First-principles data

Q: What does r²SCAN give for cubic Co2PtSe4 (Fd-3m, no. 227)?
A: The interband ε2 (3 eV) is 11 and the interband ε2 (5 eV) is 3.1.

Task: estimate the r2SCAN+U result for monoclinic B4BiMn3O12 (C2, no. 5).
Answer: field gradient Vzz (Bi) 18.6 ×10²¹ V/m², field gradient's asymmetry (Bi) 0.03, quadrupole coupling size (Bi) 190 MHz and highest NQR line (Bi) 31.6 MHz

Task: estimate the r²SCAN result for monoclinic IrPdPt (C2/m, no. 12).
Answer: colour CIELAB (L*) 91, colour CIELAB (a*) -1, colour CIELAB (b*) 2 and colour CIELAB (C*) 2

Q: What does r2SCAN+rVV10 give for rhombohedral S8Sn3Te (R-3m, no. 166)?
A: The computed least direct gap is 1.47 eV and the computed band gap with spin-orbit coupling is 0.53 eV.

Task: estimate the r²SCAN result for trigonal Ga3Sc2Zn (P3m1, no. 156).
Answer: shear modulus 69.0 GPa, Young's modulus 165 GPa, Poisson ratio 0.20, density 5.79 g/cm³, hydrostatic bulk modulus 89.6 GPa and universal anisotropy index 0.14

Q: What does r²SCAN give for tetragonal Al3GePt4Sr2 (P-4m2, no. 115)?
A: The quadrupole coupling size (Ge) is 11.7 MHz and the highest NQR line (Ge) is 1.95 MHz.

Task: estimate the r²SCAN result for monoclinic CeNaO5P (C2/c, no. 15).
Answer: hole mass (along c) 1.0 m_e, hole mass (normal to the bc plane) 15 m_e and hole mass (along b) 21 m_e

Task: estimate the r²SCAN result for Sr2Mg3AgSn4 (P-4m2).
Answer: nearest neighbours (Mg–Sn) 2.76 Å, nearest neighbours (Ag–Sn) 2.88 Å and nearest neighbours (Sr–Sn) 3.56 Å